DFT results

rVV10 run on trigonal Au₉Nb₂Ti in #164 (remark: doubtful: it includes the strain energy of another functional's geometry) finished: energy of formation = 0.15 eV per atom
PET-OMat-S (machine-learned potential) run on Ga2Al2P3Sb in C2, at 6 GPa finished: volume = 21.2 Å³ per atom